Compound  Symmetry  Functional  Result
TlAuBr<sub>6</sub>  P-1  r²SCAN+rVV10  m<sub>e</sub>* 0.94 m_e
β-Li<sub>3</sub>TaO<sub>4</sub>  -  r²SCAN shifted to the HSE06 gap  n(0) 1.91; optical permittivity ε<sub>opt</sub> 3.63; n at 589 nm 1.94; long-wavelength refractive-index anisotropy 0.033; birefringence (λ = 589 nm) 0.034; ν<sub>d</sub> 43
CaMgF4  Cmc21  DFT-r2SCAN  electric field gradient (EFG) V<sub>zz</sub> at calcium nuclei 4.09 ×10²¹ V/m²; electric field gradient asymmetry η at the calcium nucleus 0.07; Ca quadrupolar coupling constant C<sub>Q</sub> (absolute value) 4.03 MHz; highest NQR transition frequency for Ca 0.863 MHz; electric field gradient (EFG) V<sub>zz</sub> at magnesium nuclei -0.57 ×10²¹ V/m²; electric field gradient asymmetry η at the magnesium nucleus 0.58
Ag<sub>14</sub>Sn<sub>2</sub>Se<sub>9</sub>  P-1  DFT-r2SCAN  shortest Ag–Se bond length 2.59 Å; shortest Sn–Se bond length 2.71 Å